Calculated properties

We ran DFT-PBEsol on rhombohedral lithium copper rhodium sulfide (LiCu₂Rh₃S₆) [R3̄, #148] (remark: doubtful: the gap is so narrow that the bands may be inverted) and found that its mean electron mass is 0.24 electron masses.
We ran DFT (r2SCAN) on ScCuOSe [P4/nmm] and found that its mean electron mass is 1.35 electron masses.
We ran DFT (r2SCAN) on trigonal potassium barium oxide (K₂BaO₂) [P3̄m1, #164] and found that its mean electron mass is 0.44 electron masses.
We ran r²SCAN+rVV10 on trigonal titanium lead oxide (TiPb₂O₆) [P3̄1m, #162] and found that its mean electron mass is 0.29 electron masses.